B₄PAs₂Sb [R3m]
functional: GGA-PBEsol
bulk modulus B: 134 GPa

Sc2Fe3Al [P63/mmc]
functional: r²SCAN
remark: doubtful
bulk modulus B: 101 GPa